crystal; symmetry; system; method; remark; result; measured
Ba3 O9 W2; No. 167; missing tungsten atom; HSE06; further charges may be stable; "charge-state transition level (+4/+3) referenced to the VBM 0.50 eV; charge-state transition level (+4/+3) under the CBM 4.51 eV; charge-state transition level (+3/+2) referenced to the VBM 0.92 eV; charge-state transition level (+3/+2) under the CBM 4.09 eV; charge-state transition level (+2/+1) referenced to the VBM 1.30 eV; charge-state transition level (+2/+1) under the CBM 3.71 eV"; -
sphalerite (zinc(II) sulfide); -; vacancy-silver pair (v_Zn–Ag_Zn); HSE06; "Ag_Zn–v_Zn(+1) can rearrange into a lower defect; the host may rearrange around Ag_Zn–v_Zn(+1); the host may rearrange around Ag_Zn–v_Zn(0); Ag_Zn–v_Zn can rearrange into a lower defect"; "charge-state transition level (+1/0) referenced to the VBM 0.11 eV; charge-state transition level (+1/0) under the CBM 3.27 eV"; -
Bi5 K6 Zn1; No. 59; (0 1 0) facet, top layer K, then Bi; r²SCAN+rVV10; -; surface energy γ 0.26 J/m2; -
Ba3ZnNb2O9 (barium zinc niobate); No. 164; zinc on the barium site, 2d (1/3, 2/3, z) with z = 0.34, growth limit where the defect's ΔH_f is lowest; r²SCAN with HSE06 band edges; further charges may be stable; formation energy (E_F = E_g/2) 2.04 eV; -
rutile titania; No. 136; diffusion of titanium-site germanium via titanium vacancies, q=-4; r2SCAN; -; "migration barrier height along [0 0 1] 1.68 eV; highest solute-jump saddle-point energy E_sp 1.63 eV; three-dimensional diffusion barrier (upper limit) 2.33 eV"; -
VNiSi; Pnma; (100) surface, ending in V over Ni; r2SCAN; -; E_vac − E_F 3.66 eV; -
Zr3SiO8; I-42m; -; r²SCAN with HSE06 band edges; only lower bounds; "p-type Fermi-level pinning energy relative to the valence band maximum 1.58 eV; n-type doping limit below the CBM 0.40 eV"; -
ThBi2; P4/nmm; (101) surface, ending in Bi over Bi and Th; r²SCAN+rVV10; -; surface energy γ 1.05 J/m2; -
Al1 Ga1 In1 Sb3; No. 44; (0 0 1) facet, top layer Sb, then Ga, Sb and Al, from the bulk band edges; r²SCAN+rVV10; -; conduction band minimum below the vacuum level 4.65 eV; -
beta-cristobalite silicon dioxide; No. 227; (1 0 0) facet, top layer a half layer of O, then Si, from the bulk band edges; HSE06; -; VBM depth below vacuum 8.31 eV; SiO2 (amorphous): ionisation energy = 9.4 eV
monoclinic hafnium dioxide; -; hydrogen-zirconium pair (H_i–Zr_Hf); HSE06; -; "metastable charge-state transition level (+1/0) referenced to the VBM 5.15 eV; metastable charge-state transition level (+1/0) under the CBM 0.54 eV; metastable charge-state transition level (0/-1) referenced to the VBM 2.89 eV; metastable charge-state transition level (0/-1) under the CBM 2.80 eV"; -
As1 Be1 P1 Sn1; No. 24; lithium substitutional on beryllium; HSE06; -; "charge-state transition level (0/-1) referenced to the VBM 0.03 eV; charge-state transition level (0/-1) under the CBM 1.35 eV"; -
3C-silicon carbide; No. 216; scandium substitutional on silicon; r²SCAN with HSE06 band edges; further charges may be stable; "unpaired electron number in the q = 0 state 1; unpaired electron number in the q = -1 state 0.00"; -
Hf0.938Mo0.062O2; P21/c; random alloy; HSE06; -; calculated E_gap 3.25 eV; -
Au1 Mn1; No. 123; (1 0 0) facet, top layer a half layer of Au, then Mn; r2SCAN; -; mean tensile surface stress (τ_11 + τ_22)/2 1.2 N/m; -
FeB (iron monoboride); No. 63; (0 1 0) facet, top layer Fe, then B; r2SCAN; -; mean tensile surface stress (τ_11 + τ_22)/2 1.7 N/m; -
sinoite (disilicon dinitride oxide); -; boron substitutional on nitrogen; r²SCAN with HSE06 band edges; further charges may be stable; "ZPL energy for electron capture by the 0 charge state 3.46 eV; reorganization energy for electron capture by the q = 0 defect 0.84 eV; average phonon energy ⟨ħω⟩ for electron trapping at a defect of charge 0 95 meV; lower bound to the Huang-Rhys S factor for electron capture at a centre in charge state 0 8.9; classical electron capture barrier for charge state 0 2.05 eV; free-to-bound emission peak (radiative electron capture, initial q = 0) 2.62 eV"; -
La2O2Te (lanthanum oxytelluride); No. 139; (0 0 1) facet, top layer a half layer of Te, then La, from the bulk band edges; HSE06; -; VBM depth below vacuum 6.37 eV; -
Co1 P1 Ta1; No. 62; (0 0 1) facet, top layer Ta, then P; r2SCAN; -; out-of-plane displacement of outer tantalum atoms (positive away from the slab centre) -0.13 angstrom; -
SI2O6 (iodosyl sulfate); No. 15; carbon substitutional on oxygen, 8f lattice site located at 0.02, 0.36, 0.15; DD-RSH-CAM; further charges may be stable; "charge-state transition level (0/-1) referenced to the VBM 1.88 eV; charge-state transition level (0/-1) under the CBM 2.07 eV; charge-state transition level (-1/-2) referenced to the VBM 2.89 eV; charge-state transition level (-1/-2) under the CBM 1.06 eV"; -
GdFeO3-type barium zirconium sulfide; -; -; r²SCAN+rVV10 with HSE06 band edges; -; n-type doping limit below the CBM -0.98 eV; -
Ag3 N5 O6; No. 36; (0 1 0) facet, top layer 2 O, then Ag; r2SCAN; -; out-of-plane displacement of outer oxygen atoms (positive away from the slab centre) -0.04 angstrom; -
In8As7P; F-43m; In migration by the vacancy mechanism, charge: 3, path: the easiest; r²SCAN+rVV10 on a learned potential's paths; -; migration energy barrier 1.61 eV; -
LaPd4Pt2; I4/mmm; (100) surface, ending in 2 Pd over LaPt2; r2SCAN; -; surface energy γ 1.67 J/m2; -